According to DFT-HSE06, Cu1 Ta5 [C2/m, #12] has a density of electronic states g(E) within roughly 0.2 eV on either side of the Fermi level of 0.606 states/eV per atom.
At the mBEEF level, LaMn2GeSi [I4mm] (spins alternating (001) planes) shows a density of electronic states g(E) within roughly 0.4 eV on either side of the Fermi level of 0.760 states/eV per atom and a maximum local spin moment of 3.094 μ_B.
According to DFT-HSE06, BaCa4Te3Se2 [Cm] (-1.2% biaxial strain in the (010) plane) has a calculated minimum vertical band gap of 2.865 eV, a hole effective mass (harmonic mean over directions) of 0.378 mₑ, an E(ε) − E(0) of 2.324 meV/atom and a mean in-plane normal stress in the tension-positive convention of -0.986 GPa.
According to r²SCAN+D3(BJ), alpha-krypton(II) fluoride (P = 1 GPa) has an electron effective mass of 1.01 mₑ.
According to DFT-PBEsol, Bi1 S1 Y1 [P4/nmm, #129] has a density of electronic states g(E) within roughly 0.4 eV on either side of the Fermi level of 0.134 states/eV per atom, a Hill-averaged shear modulus G_H of 36.09 GPa, a VRH-averaged elastic modulus E of 92.75 GPa, a maximum zone-centre phonon frequency ω_max of the modelled cell of 288.6 1/cm, a polycrystalline Poisson's ratio ν (Hill average) of 0.285 and a polycrystalline longitudinal elastic wave velocity v_l of 4.030 km s⁻¹.
At the DFT-HSE06 level, Cd1 S6 Zn5 [R3, #146] (uniaxial [11-20] strain of +3%) shows a volume per atom of 21.0 Å3/atom.
At the DFT-PBEsol level, Au1 Co3 In1 Ni1 [P-6m2, #187] shows a formation energy from the elements of 0.25 eV per atom.
At the MACE-MPA-0 (machine-learned potential) level, Co2 Pd7 [P-31m, #162] shows a Hill-averaged shear modulus G_H of 60.07 GPa, a VRH-averaged elastic modulus E of 160.7 GPa, an elastic tensor component C11 of 260.0 GPa, an elastic tensor component C12 of 129.3 GPa, an elastic tensor component C13 of 100.8 GPa and an elastic tensor component C33 of 302.3 GPa.
At the DFT-r2SCAN level, KMnCl3 [Pm-3m] (-2% biaxial strain in the (111) plane) (remark: doubtful) shows a hole effective mass (harmonic mean over directions) of 1.159 mₑ.
According to DFT-HSE06, Br2 Cl2 Cr1 Rb2 [I4/mmm, #139] (↑↓↑↓ spin stacking of (110) planes) has a maximum local spin moment of 3.652 μ_B.
At the OFR2 level, C2H8ClN5O [P-1] shows a calculated VBM–CBM gap of 4.45 eV.
According to rVV10, C1 Ge1 Si1 [P-3m1, #164] has a calculated VBM–CBM gap of 0.00 eV.